| formula | system | functional | remark | result |
|---|---|---|---|---|
| hydrogen interstitial (H_i) in low-density amorphous InGaZnO4, density 5.24 g/cc | mean over O sites bonded to 1 In + 1 Ga + 2 Zn | r²SCAN | a learned potential made the glass; not checked against measurements | energy relative to the average O site (charge +1) 0.03 eV |
| Si0.5Ge0.5(100)-(2×1), with one H on each dimer atom | reaction Ge-H* + Si2H6 → Ge-SiH2(SiH3)* + H2, 1.22 nm² cell | optB88-vdW//r²SCAN+rVV10 | r2SCAN+rVV10 missed its lab check on barriers; one random arrangement of the alloy | activation barrier (from the adsorbed state) 1.83 eV; transition-state energy (relative to the separated reactants) 1.37 eV |